crystal & symmetry & system & observed & method & remark & result \\
\hline
Ge$_3$Si & R3m & +1% equibiaxial strain in (0001) & - & HSE06 hybrid DFT & - & cell volume per atom 22.5 Å3/atom \\
Ti2PdNi3Al2 & P-4m2 & - & - & MACE-MPA-0 (machine-learned potential) & - & E$_{form}$ -0.64 eV per atom \\
CaRhSi & P4/nmm & - & - & MACE-MPA-0 (machine-learned potential) & - & bulk modulus K 76 GPa \\
Mg2RhAu4 & I4/mmm & - & - & r2SCAN meta-GGA & - & cell volume per atom 18.0 Å3/atom \\
LiAgCdSiSe$_3$Te & P1 & - & - & DFT (PBEsol) & - & isotropic aggregate V$_P$ 3.486 km/s; transverse acoustic velocity v$_T$ in polycrystalline form 1.709 km/s; Debye temperature from elastic constants 194.3 K \\
Mo2RhNi & Pmmm & - & - & BEEF-vdW & - & E$_{form}$ -0.07 eV per atom \\
VGe$_2$ & I4/mmm & - & - & MS2 & - & cell volume per atom 14.2 Å3/atom \\
Na$_3$ClBr$_2$ & P$\bar{3}$m1 & - & - & DFT-LDA & - & lowest optical-branch frequency at the BZ center (negative for an imaginary mode) 68.84 1/cm \\
ZrS$_2$ & P6$_3$mc & +3% uniaxial strain parallel to [11$\bar{2}$0] & unstrained ZrS2 (1T, P-3m1): band gap 1.68 eV & DFT-LDA & - & computed bandgap 0.68 eV \\
Ta3AlC2 & P63/mmc & +0.5% uniaxial strain along [1-100] & - & PET-OMAD-S (machine-learned potential) & without LO-TO splitting & ω$_{max}$(Γ) 653 1/cm \\
CaZrGeO$_5$ & P$\bar{1}$ & - & - & r2SCAN meta-GGA & - & length of lattice vector a 5.578 Å; b lattice parameter 5.791 Å; unit-cell edge length c 7.469 Å; ρ$_{calc}$ 4.432 g/cm³; mean nearest-neighbour (NN) spacing 1.886 Å; average distance between Ge and its 4 nearest neighbours 1.757 Å \\
Ba2CuZnGe2 & P-6m2 & on the lattice of Ba2CuZnSn2 & - & HSE06 hybrid DFT & - & computed bandgap 0.00 eV \\
MgZn$_2$O$_3$ & P3m1 & pressure: 20 GPa & - & r2SCAN meta-GGA & - & volumetric change -10.43 % \\
YV$_2$Al$_4$ & I4/mmm & - & - & HSE12s & - & computed bandgap 0.00 eV \\
TaAgGe$_2$ & P4/nmm & - & - & DFT (PBEsol) & - & lowest optical-branch frequency at the BZ center (negative for an imaginary mode) 43.97 1/cm; phonon-limited in-plane resistivity ρ$_{ab}$ at 300 K 42.59 μΩ cm; c-axis ρ$_e$-ph at 300 K 78.57 μΩ cm; electron-phonon coupling constant λ 0.302; mean free path of electrons at 300 K 7.676 nm \\
Ti$_4$ZrS$_5$Se$_5$ & P3m1 & - & - & r2SCAN+rVV10 & - & cell volume per atom 21.4 Å3/atom \\
In6P3NSb2 & P3m1 & - & - & r2SCAN+rVV10 & - & average DOS within approximately ±0.4 eV of the Fermi level 0.095 states/eV per atom \\
Sr$_2$CdI$_6$ & P$\bar{3}$1m & - & - & B1WC & - & computed bandgap 3.52 eV \\
Pb4CGe3 & P3m1 & - & - & HISS & without LO-TO splitting & ω$_{max}$(Γ) 480 1/cm \\
Sr$_4$CdCuP$_2$As$_2$ & Pm & - & - & r2SCAN meta-GGA & - & lowest optical-branch frequency at the BZ center (negative for an imaginary mode) 48.36 1/cm \\
GaAlBAs$_3$ & Imm2 & - & - & HSE06 hybrid DFT & - & computed bandgap 1.46 eV \\
Na$_2$TlCl$_3$ & Immm & - & - & MACE-MPA-0 (machine-learned potential) & - & lowest optical-branch frequency at the BZ center (negative for an imaginary mode) -30.15 1/cm \\
TiAl & P4/mmm & keeping the MnAl lattice & - & PBEsol+SOC & - & average DOS within approximately ±0.2 eV of the Fermi level 0.861 states/eV per atom \\
Zn$_4$InGaO$_7$ & P6$_3$/mmc & - & Zn4InGaO7 (amorphous): optical gap 2.85 eV (298 K, nominal target composition, film Zn content differs, Tauc plot) & PBEsol+D3 & - & computed bandgap 1.14 eV \\
Cd$_3$SnS$_2$Te$_2$ & P3m1 & pressure: 6 GPa & - & r2SCAN meta-GGA & - & lowest optical-branch frequency at the BZ center (negative for an imaginary mode) -37.80 1/cm \\
MgAuSb & F-43m & on the lattice of MgPtSb & - & DFT (PBEsol) & - & electron-phonon coupling constant λ 0.156; mean free path of electrons at 300 K 21.69 nm \\
AuCuAl & Ama2 & - & - & EAM (force field) & without LO-TO splitting & ω$_{max}$(Γ) 258 1/cm \\
SbGa$_3$N$_2$As$_2$ & P3m1 & - & - & HSE06 hybrid DFT & - & computed bandgap 0.00 eV \\
CaClI & C2/m & -1.5% uniaxial strain parallel to [001] & - & r2SCAN+D3(BJ) & - & cell volume per atom 34.1 Å3/atom \\
CuInCl$_4$ & I$\bar{4}$ & - & - & r2SCAN+D3(BJ)+SOC & - & E$_{form}$ -1.09 eV per atom \\
Pb$_2$STe & R$\bar{3}$m & - & - & DFT (PBEsol) & - & length of lattice vector a 4.363 Å; unit-cell edge length c 21.34 Å; ρ$_{calc}$ 8.130 g/cm³; mean nearest-neighbour (NN) spacing 3.033 Å \\
Ba$_4$Y$_3$LuO$_{10}$ & Cm & - & - & HSE06 hybrid DFT & - & frequency of the highest optical mode at Γ in the computed cell 650.6 1/cm; energy relative to the composition-weighted average of Ba$_2$Lu$_2$O$_5$ and Ba$_2$Y$_2$O$_5$ in their Ima2 forms -1.410 meV atom⁻¹ \\